Computed values

Crystal & Case & Functional & Remark & Result \\
\hline
O dangling bond (backed by one Si) with Cl in place of the O near the interface of SiO2 on Si(001) & 4.0 Å deep in a-SiO$_2$, measured from interface 1 & DFT-HSE06 & one site in one model & net spin polarization N↑ − N↓ in charge state 0 0.00 μB; shortest bond length of the Cl atom, to Si, charge state 0 2.017 Å; IAO-based partial atomic charge on Cl at total charge 0 -0.29 e \\
a Si vacancy near the interface of Si3N4 on Si(001) & 9.3 Å into the Si from interface 2, at a site bonded to 4 Si & DFT-HSE06 & one site in one model & net spin polarization N↑ − N↓ in charge state -2 0.00 μB; smallest Si-Si interatomic distance across the vacant site (charge state -2) 2.60 Å \\
an extra In atom in hydrogenated amorphous silicon, with 10% H & charge +2, mean over cells' lowest sites & DFT-r2SCAN & a learned potential made the glass; charge or spin leaves the guest in some cells & M$_{tot}$ 1 μB \\
O on Sb's site in free-standing monolayer antimonene (buckled honeycomb) & - & DFT-HSE06 & such sites, shapes and spins missed their lab check & net spin polarization N_↑ − N_↓ in the +1 charge state 0.0 μB; nearest-neighbour O–Sb distance in charge state +1 2.18 Å; Q$_B$(O) at q = +1 -1.24 e; net spin polarization N_↑ − N_↓ in the 0 charge state 1 μB; nearest-neighbour O–Sb distance in charge state 0 2.01 Å; Q$_B$(O) at q = 0 -1.25 e \\
Sn on S's site in free-standing monolayer SnS (puckered) & - & DFT-HSE06 & such sites, shapes and spins missed their lab check & net spin polarization N_↑ − N_↓ in the +2 charge state 0.0 μB; net spin polarization N_↑ − N_↓ in the +1 charge state 1 μB; net spin polarization N_↑ − N_↓ in the 0 charge state 0.0 μB; net spin polarization N_↑ − N_↓ in the -1 charge state 1 μB; net spin polarization N_↑ − N_↓ in the -2 charge state 0.0 μB \\
V_In–2H complex near the interface of a-Al$_2$O$_3$ on a-In$_3$GaZn$_2$O$_8$ & 2.3 Å deep in a-In$_3$GaZn$_2$O$_8$, measured from interface 1 & DFT-HSE06 & one site in one model & net spin polarization N↑ − N↓ in charge state 0 1 μB; largest Hirshfeld atomic magnetic moment, on O, in charge state 0 0.49 μB \\
In-for-W substitution in a freestanding 2H-phase WS$_2$ monolayer & - & DFT-HSE06 & such sites, shapes and spins missed their lab check & net spin polarization N_↑ − N_↓ in the -2 charge state 1 μB; nearest-neighbour In–S distance in charge state -2 2.52 Å; Q$_B$(In) at q = -2 1.43 e \\
interstitial H near the interface of GeO2 on Ge(001) & 1.7 Å into the amorphous GeO2 from interface 1, bonded to 1 O at charge +1, bonded to 1 H at charge -1 & DFT-HSE06 & one site in one model; the H stays a proton, with its electrons on the stack's own atoms & net spin polarization N↑ − N↓ in charge state 0 1 μB; shortest bond length of the H atom, to O, charge state 0 1.004 Å; IAO-based partial atomic charge on H at total charge 0 0.40 e; largest Hirshfeld atomic magnetic moment, on Ge, in charge state 0 0.22 μB \\
an O vacancy near the interface of HfO2/SiO2 on Si(001) & 2.7 Å into the amorphous SiO2 from interface 2, the first interface of SiO2 with HfO2, at a site bonded to 2 Si & DFT-HSE06 & one site in one model & net spin polarization N↑ − N↓ in charge state 0 0.00 μB; smallest Si-Si interatomic distance across the vacant site (charge state 0) 2.41 Å \\
interstitial H near the interface of Al2SiO5 on GaN(0001) & 5.1 Å into the GaN from interface 2, the N face, (000-1), of GaN against Al2SiO5, bonded to 1 Ga + 1 N at charge +1, bonded to 3 Ga at charge -1 & DFT-HSE06 & one site in one model & net spin polarization N↑ − N↓ in charge state 0 1 μB; IAO-based partial atomic charge on H at total charge 0 0.05 e; largest Hirshfeld atomic magnetic moment, on H, in charge state 0 0.35 μB \\
vacant O site with 2 N occupying 2 adjacent O sites, near the amorphous Al$_2$O$_3$/amorphous InGaZnO$_4$ interface & 1.2 Å deep in a-Al$_2$O$_3$, measured from interface 1 & DFT-HSE06 & one site in one model & net spin polarization N↑ − N↓ in charge state 0 0.00 μB \\
in-layer C interstitial defect in free-standing ML 2H-MoTe$_2$ & - & DFT-HSE06 & such sites, shapes and spins missed their lab check & net spin polarization N_↑ − N_↓ in the +2 charge state 0.0 μB; nearest-neighbour C–Mo distance in charge state +2 1.99 Å; Q$_B$(C) at q = +2 -0.97 e; net spin polarization N_↑ − N_↓ in the +1 charge state 1 μB; nearest-neighbour C–Mo distance in charge state +1 2.03 Å; Q$_B$(C) at q = +1 -0.93 e \\
complex of chlorine with a Si dangling bond (back-bonded to 2 Si + 1 O) in the near-interface region of HfO$_2$ on Si(001) & 0.6 Å deep in Si, interface 2, bottom Si(001)/HfO$_2$ interface & DFT-HSE06 & one site in one model & net spin polarization N↑ − N↓ in charge state 0 0.00 μB; shortest bond length of the Cl atom, to Si, charge state 0 2.082 Å; IAO-based partial atomic charge on Cl at total charge 0 -0.27 e \\
vacant O site with 2 N occupying 2 adjacent O sites, near the amorphous HfO$_2$/amorphous InGa$_3$Zn$_2$O$_8$ interface & 0.7 Å deep in a-InGa$_3$Zn$_2$O$_8$, measured from interface 1 & DFT-HSE06 & one site in one model & net spin polarization N↑ − N↓ in charge state -2 0.00 μB \\
vacant O site with 2 N occupying 2 adjacent O sites, near the amorphous HfO$_2$/amorphous In$_2$O$_3$ interface & 2.0 Å deep in a-HfO$_2$, measured from interface 1 & DFT-HSE06 & one site in one model & net spin polarization N↑ − N↓ in charge state +3 1 μB; largest Hirshfeld atomic magnetic moment, on N, in charge state +3 0.61 μB \\
B_Si+H near the a-SiO$_2$/a-InGaZnO$_4$ interface (model 2) & 3.0 Å deep in a-SiO$_2$, measured from interface 1 & DFT-HSE06 & one site in one model & net spin polarization N↑ − N↓ in charge state +1 1 μB; largest Hirshfeld atomic magnetic moment, on O, in charge state +1 0.84 μB \\
an extra Ga atom in hydrogenated amorphous silicon, with 10% H & charge +1, mean over cells' lowest sites & DFT-r2SCAN & a learned potential made the glass & M$_{tot}$ 0 μB \\
Si₃-back-bonded C dangling bond near the polar-face interfaces of nitrided SiO$_2$ with 4H-SiC & 1.0 Å into the 4H-SiC from interface 2, the C face, (000-1), of 4H-SiC against nitrided SiO2 & DFT-HSE06 & one site in one model & net spin polarization N↑ − N↓ in charge state -1 0.00 μB; shortest bond length of the C atom, to Si, charge state -1 1.794 Å; IAO-based partial atomic charge on C at total charge -1 -1.19 e \\
Nb_Pt point defect in suspended monolayer 1T-PtSe$_2$ & - & DFT-HSE06 & the spin is unsure; may be a broken-symmetry spin state; such sites, shapes and spins missed their lab check & net spin polarization N_↑ − N_↓ in the -1 charge state 0.0 μB \\
In dangling bond (backed by two As and one O) with Si in place of the In near the interface of HfO2 on In-terminated InAs(001) & 0.2 Å from interface 1 into the InAs, whose upper (001) face is cation-terminated and abuts HfO$_2$ & DFT-HSE06 & one site in one model & net spin polarization N↑ − N↓ in charge state +1 1 μB; shortest bond length of the Si atom, to O, charge state +1 1.667 Å; IAO-based partial atomic charge on Si at total charge +1 0.97 e; largest Hirshfeld atomic magnetic moment, on Si, in charge state +1 0.47 μB \\
isolated sodium adatom on an unsupported 2H-MoS$_2$ monolayer & - & DFT-HSE06 & a carrier spreads over the cell; such sites, shapes and spins missed their lab check & net spin polarization N_↑ − N_↓ in the 0 charge state 1 μB; nearest-neighbour Na–S distance in charge state 0 2.77 Å; Na atom height h relative to the outer atomic plane of the sheet at charge 0 2.05 Å; Q$_B$(Na) at q = 0 0.90 e \\
freestanding MoSi$_2$N$_4$ monolayer with one inner N atom replaced by Cl & - & DFT-HSE06 & such sites, shapes and spins missed their lab check & net spin polarization N_↑ − N_↓ in the +1 charge state 1 μB; nearest-neighbour Cl–Mo distance in charge state +1 2.30 Å; Q$_B$(Cl) at q = +1 -0.54 e; net spin polarization N_↑ − N_↓ in the 0 charge state 0.0 μB; nearest-neighbour Cl–Mo distance in charge state 0 2.31 Å; Q$_B$(Cl) at q = 0 -0.50 e \\
threefold-coordinated N with a dangling bond (bonded to three Ga) near Si$_3$N$_4$/GaN interfaces on polar GaN faces & N-face GaN(000$\bar{1}$)/Si$_3$N$_4$, interface no. 2, 1.1 Å on the GaN side & DFT-HSE06 & one site in one model & net spin polarization N↑ − N↓ in charge state 0 1 μB; shortest bond length of the N atom, to Ga, charge state 0 1.913 Å; IAO-based partial atomic charge on N at total charge 0 -0.58 e; largest Hirshfeld atomic magnetic moment, on N, in charge state 0 0.75 μB \\
isolated bismuth adatom on an unsupported 2H-MoSe$_2$ monolayer & - & DFT-HSE06 & the spin is unsure; such sites, shapes and spins missed their lab check & net spin polarization N_↑ − N_↓ in the -1 charge state 2 μB \\
one He atom on free-standing monolayer h-BN with a single B vacancy & in its physisorption well & HSE06-D3(BJ) on r2SCAN+rVV10 geometries & - & net spin magnetisation 1 μB; size of the largest atomic moment that opposes the main one (in its PAW sphere) 0.57 μB; size of the largest atomic moment (in its PAW sphere) 0.62 μB; theoretical E$_{LUMO}$ − E$_{HOMO}$ at Γ (71 sheet atoms per periodic cell) 2.18 eV \\
As_Sn point defect in suspended monolayer 1T-SnS$_2$ & - & DFT-HSE06 & such sites, shapes and spins missed their lab check & net spin polarization N_↑ − N_↓ in the +2 charge state 1 μB; nearest-neighbour As–S distance in charge state +2 2.30 Å; Q$_B$(As) at q = +2 1.03 e; net spin polarization N_↑ − N_↓ in the +1 charge state 0.0 μB; nearest-neighbour As–S distance in charge state +1 2.39 Å; Q$_B$(As) at q = +1 1.25 e \\
Sn on Se's site in free-standing monolayer 2H-WSe2 & - & DFT-HSE06 & such sites, shapes and spins missed their lab check & net spin polarization N_↑ − N_↓ in the -1 charge state 1 μB; nearest-neighbour Sn–W distance in charge state -1 2.90 Å; Q$_B$(Sn) at q = -1 0.28 e; net spin polarization N_↑ − N_↓ in the -2 charge state 0.0 μB; nearest-neighbour Sn–W distance in charge state -2 2.84 Å; Q$_B$(Sn) at q = -2 0.15 e \\
freestanding TiS$_3$ monolayer with one inner S atom replaced by N & - & DFT-HSE06 & such sites, shapes and spins missed their lab check & net spin polarization N_↑ − N_↓ in the -1 charge state 0.0 μB; nearest-neighbour N–Ti distance in charge state -1 1.80 Å; Q$_B$(N) at q = -1 -1.47 e \\
a Si vacancy near the interface of pseudomorphic Si0.75Ge0.25 on Si(001) & 4.8 Å into the Si from interface 1, at a site bonded to 4 Si & DFT-HSE06 & one site in one model & net spin polarization N↑ − N↓ in charge state +1 1 μB; smallest Si-Si interatomic distance across the vacant site (charge state +1) 3.11 Å; largest Hirshfeld atomic magnetic moment, on Si, in charge state +1 0.44 μB \\
O_ad on free-standing monolayer PdSe$_2$ (pentagonal) & - & DFT-HSE06 & such sites, shapes and spins missed their lab check & net spin polarization N_↑ − N_↓ in the +1 charge state 1 μB; nearest-neighbour O–Se distance in charge state +1 1.69 Å; O atom height h relative to the outer atomic plane of the sheet at charge +1 0.86 Å; Q$_B$(O) at q = +1 -1.02 e; net spin polarization N_↑ − N_↓ in the 0 charge state 0.0 μB; nearest-neighbour O–Se distance in charge state 0 1.70 Å \\
NO/porous h-BN (one molecule, free-standing monolayer, one six-atom ring removed, one H on each of the 6 pore-edge atoms) & at the equilibrium physisorption geometry & RPBE-D3(0) on r2SCAN+rVV10 geometries & the molecule can also react with the sheet & net spin magnetisation 1 μB \\
V_O–N complex near the a-HfO$_2$/a-InGaZn$_4$O$_7$ interface & 0.2 Å deep in a-HfO$_2$, measured from interface 1 & DFT-HSE06 & one site in one model & net spin polarization N↑ − N↓ in charge state +1 0.00 μB; shortest bond length of the N atom, to O, charge state +1 1.482 Å; IAO-based partial atomic charge on N at total charge +1 -0.78 e \\